First-principles data

crystal; symmetry; system; method; remark; surface energy σ [J/m^2]
monoclinic TaVO5; P21/m; (010) facet, 9.3 Å thin film; GGA-PBEsol; -; 0.7
cassiterite (SnO2); -; (001) facet, 6.4 Å thin film; GGA-PBEsol; -; 1.9
TaNbAsP; Pc; (010) surface, 4.8 Å film; r²SCAN; -; 1.7
orthorhombic Mo2NiB2; -; (010) facet, 4.5 Å thin film; GGA-PBEsol; doubtful: it includes the strain energy of another functional's geometry; 3.4
β-Ga2O3; C2/m; (100) facet, 17.9 Å thin film; r²SCAN; doubtful: it includes the strain energy of another functional's geometry; 0.7
hexagonal SrAgAs; P63/mmc; (11-20) facet, 6.7 Å thin film; revPBE+D3(BJ); doubtful: it includes the strain energy of another functional's geometry; 1.3
orthorhombic BaS2; Cmmm; (100) facet, 10.8 Å thin film; PET-MAD-S 1.6 (machine-learned potential); -; 0.9
HfRh3; Pm-3m; (111) surface, 9.1 Å film; PW91; doubtful: it includes the strain energy of another functional's geometry; 2.1
emplectite (CuBiS2); -; (100) facet, 12.3 Å thin film; PET-OMat-S (machine-learned potential); -; 0.3
rhombohedral PdNi; R-3m; (11-20) facet, 8.1 Å thin film; PET-OMat-S (machine-learned potential); -; 1.7
AgCuAu2Sn2; Immm; (100) surface, 8.1 Å film; PW91; doubtful: it includes the strain energy of another functional's geometry; 0.8
alpha-ThSi2-type LaSi2; -; (100) facet, 6.4 Å thin film; r²SCAN+SOC; doubtful: it includes the strain energy of another functional's geometry; 1.1